Simulation summary

Within ωB97M-V//ωB97X-D3(BJ), gas-phase ligand exchange between TaHI4 and SiH4 to form TaH2I3 and SiH3I is found to have an Eckart tunnelling factor κ at 100 °C for the highest TS of 1, an Eckart tunnelling factor κ at 200 °C for the highest TS of 1, an Eckart tunnelling factor κ at 300 °C for the highest TS of 1 and an Eckart tunnelling factor κ at 400 °C for the highest TS of 1. the gas-phase ligand exchange Sc(MeCp)3 + AlCl3 → Sc(MeCp)2Cl + Al(MeCp)Cl2 was studied in ωB97M-V//ωB97X-D3(BJ), where its Eckart tunnelling factor κ at 100 °C for the highest TS equals 1, its Eckart tunnelling factor κ at 200 °C for the highest TS equals 1, its Eckart tunnelling factor κ at 300 °C for the highest TS equals 1 and its Eckart tunnelling factor κ at 400 °C for the highest TS equals 1. Within ωB97M-V//ωB97X-D3(BJ), the gas-phase reaction Hf(CH3O)(MeCp)2(CH3) + cyclo[OSiH2OSiH2OSiH2] → Hf(OSiH2OSiH2OSiH2(cyclo[C(CH3)CHCHCHCH]))(CH3O)(MeCp)(CH3) (second reactant: a molecular model of a siloxane ring of three Si; surface modeled: silica) is found to have an Eckart tunnelling factor κ at 100 °C for the highest TS of 1, an Eckart tunnelling factor κ at 200 °C for the highest TS of 1, an Eckart tunnelling factor κ at 300 °C for the highest TS of 1 and an Eckart tunnelling factor κ at 400 °C for the highest TS of 1. Within ωB97M-V//ωB97X-D3(BJ), the gas-phase protolysis Rh(EtCp)(chd) + HBr → Rh(chd)Br + EtCpH (EtCpH: 1-ethylcyclopentadiene, chd: 1,3-cyclohexadiene) is found to have an Eckart tunnelling factor κ at 100 °C for the highest TS of 1, an Eckart tunnelling factor κ at 200 °C for the highest TS of 1, an Eckart tunnelling factor κ at 300 °C for the highest TS of 1 and an Eckart tunnelling factor κ at 400 °C for the highest TS of 1. the gas-phase ligand exchange Sb(N(CH3)2)3 + Zn(C2H5)2 → Sb(N(CH3)2)2(C2H5) + Zn(N(CH3)2)(C2H5) was studied in ωB97M-V//ωB97X-D3(BJ), where its Eckart tunnelling factor κ at 100 °C for the highest TS equals 1, its Eckart tunnelling factor κ at 200 °C for the highest TS equals 1, its Eckart tunnelling factor κ at 300 °C for the highest TS equals 1 and its Eckart tunnelling factor κ at 400 °C for the highest TS equals 1. the gas-phase conversion of SiClF(CH3)2 to SiClF2CH3 via protonolysis by HF with release of CH4 was studied in ωB97M-V//ωB97X-D3(BJ), where its Eckart tunnelling factor κ at 100 °C for the highest TS equals 1.8, its Eckart tunnelling factor κ at 200 °C for the highest TS equals 1.4, its Eckart tunnelling factor κ at 300 °C for the highest TS equals 1.3 and its Eckart tunnelling factor κ at 400 °C for the highest TS equals 1.2. Within ωB97M-V//ωB97X-D3(BJ), the vapor-phase reaction of Pt(CH2CHCH2)2 with SiH3N(CH3)2 to form Pt(CH2CHCH2)(N(CH3)2) and SiH3CH2CHCH2 is found to have an Eckart tunnelling factor κ at 100 °C for the highest TS of 1, an Eckart tunnelling factor κ at 200 °C for the highest TS of 1, an Eckart tunnelling factor κ at 300 °C for the highest TS of 1 and an Eckart tunnelling factor κ at 400 °C for the highest TS of 1. Within ωB97M-V//ωB97X-D3(BJ), the gas-phase reaction Mo(N(CH3)2)4 + cyclo[NHSiH2NHSiH2] → Mo(NHSiH2NHSiH2N(CH3)2)(N(CH3)2)3 (second reactant: a molecular model of a silazane ring of two Si; surface modeled: silicon nitride) is found to have an Eckart tunnelling factor κ at 100 °C for the highest TS of 1, an Eckart tunnelling factor κ at 200 °C for the highest TS of 1, an Eckart tunnelling factor κ at 300 °C for the highest TS of 1 and an Eckart tunnelling factor κ at 400 °C for the highest TS of 1.